DFT results

monoclinic AsLa4NSe2 [P2/m] was studied in r2SCAN+rVV10, where its elastic constant C46 equals 19.6 GPa.
tetragonal Mg-Ag-Zn-Al compound Mg2Ag2Zn5Al [P4/mbm] was studied in r2SCAN, where its shortest Ag–Zn distance equals 2.56 Å, its shortest Mg–Ag distance equals 2.59 Å, its shortest Zn–Zn distance equals 2.64 Å and its shortest Zn–Al distance equals 2.79 Å.
wolframite-type iron(III) niobate was studied in r2SCAN+U, where its electron DOS mass mde equals 14 m0, its CB effective density of states at 300 K equals 1.3e+21 per cm³, its CB1–CB2 separation within the CBM spin channel equals 0.00 eV, its mh equals 2.4 m0, its hole DOS mass mdh equals 4.2 m0 and its Nv at 300 K equals 2.2e+20 per cm³.
Within r2SCAN, rhombohedral La-Mg-In compound La2Mg16In [R3m] is found to have an electron occupation of the 5d subshell per lanthanum atom of 3.0, a mean energy of the filled lanthanum 5d states measured from the Fermi level of -1.27 eV, an electron occupation of the 4f subshell per lanthanum atom of 0.1, a mean energy of the filled lanthanum 4f states measured from the Fermi level of -0.84 eV, an electron occupation of the 5s subshell per indium atom of 1.6 and a mean energy of the filled indium 5s states measured from the Fermi level of -5.56 eV.